Task: estimate the LAK on r2SCAN geometries result for a Ga atom (bonded to 4 O at 1.83 to 1.87 Å) in amorphous indium gallium oxide with an atomic In:Ga ratio of 1:2 (pristine, quenched model 5) (remark: such values missed their lab check; a learned potential made the glass).
Answer: quadrupole coupling C_Q of ⁷¹Ga 26.3 MHz

Q: What does rev-vdW-DF2 + harmonic transition-state theory give for B diffusion into the W(110) surface (B coverage 1.8 × 10¹⁴ cm⁻², on-surface → subsurface (to 2.15 Å depth), lowest-energy site for each) (remark: not checked against measurements; a lower route may have been missed)?
A: The log10 of the rate constant in s⁻¹ (200 °C) is -14.7, the log10 of the rate constant in s⁻¹ (300 °C) is -9.9 and the log10 of the rate constant in s⁻¹ (400 °C) is -6.5.

Task: estimate the harmonic transition-state theory on rev-vdW-DF2 result for the reaction SiH3CH3* → CH3* + SiH3* on Si-terminated TaSi2(10-12) precovered with 7.9 CH3O per nm² (1.53 nm² cell) (remark: this method missed its lab check on clean surfaces' barriers; the surface itself rearranges; the layer rearranges into a lower form than its reference; an adsorbed state may be short-lived; it may split as it lands; the layer has a lower arrangement that the search missed; the barrier may be too high, as the path starts above the reactants' lowest state; counts from the reactant's rearranged layer; the top may be too high, as its layer is in a higher form than the reactant's; the search may have missed a lower arrangement of the layer; may include a further rebuilding of the surface).
Answer: log10 of the forward rate constant in s⁻¹ (200 °C) -28.0, log10 of the forward rate constant in s⁻¹ (300 °C) -21.3 and log10 of the forward rate constant in s⁻¹ (400 °C) -16.7

Q: What does r2SCAN on r2SCAN+rVV10 geometries give for a surface N atom (bonded to H and 3 Ti, and to Zr of the adsorbate; 0.1 Å above the adsorbate-free surface's top heavy atom; one of 2 alike) beside the adsorbed product of the step N-H* + Zr(NMe2)4 → N-Zr(NMe2)3* + HNMe2 on TiN(111) with a complete NH monolayer at the would-be N positions (coverage 1.08 × 10¹⁴ cm⁻²) (remark: an idealized termination; the product may have lower forms)?
A: The Bader charge of N (ground state) is -1.56 e, the Bader charge of N (with the core hole, counting its charge) is -1.38 e and the range of the initial-state N 1s shifts over the like atoms (highest less lowest) is 0.06 eV.

Q: What does HSE06 ΔSCF on r2SCAN geometries give for the complex formed by a vacancy on the O sublattice and the H interstitial (V$_{O}$–H$_{i}$) in α-quartz GeO$_2$ (charge -1, atom: Ge with 3 O at 1.78 to 1.80 Å and 1 Ge at 2.51 Å, 1.5 Å from the defect) (remark: such values missed their lab check)?
A: The core-level Ge 2p binding-energy shift (relative to the perfect crystal) is -1.31 eV.

Q: What does LAK on r2SCAN geometries give for a Ga atom (bonded to 4 O; 3.21 Å from the defect) at an O vacancy (charge 0; the missing O was bonded to 1 Ga and 2 Zn; nearest metals Ga at 1.5 Å, Zn at 1.5 Å, Zn at 2.1 Å, Ga at 3.2 Å and Zn at 3.4 Å) in amorphous gallium zinc oxide with an atomic Ga:Zn ratio of 1:2 (remark: such values missed their lab check; a learned potential made the glass; the sign means little, as η is near 1)?
A: The quadrupole coupling C_Q of ⁷¹Ga is 18.8 MHz.

Task: estimate the r2SCAN+rVV10 result for Pca2₁ Hf$_{0.5}$Zr$_{0.5}$O$_2$ with Al on 9.38% and V on 9.38% of the cation sites (cell and ions relaxed to zero stress, single Hf$_{13}$Zr$_{13}$Al$_3$V$_3$O$_{64}$ SQS cell) (remark: not checked against measurements).
Answer: Hill bulk modulus 150 GPa and Hill shear modulus 72 GPa

Q: What does PBEsol on r2SCAN geometries give for an extra Rh atom in amorphous sp²-bonded BN (charge 0, mean over cells) (remark: not checked against measurements; the glass is a bond-switching model; the guest binds to a flaw of the glass in some cells; may be too low, as a lower state was found)?
A: The barrier to migrate 10 Å from its lowest site is 1.44 eV.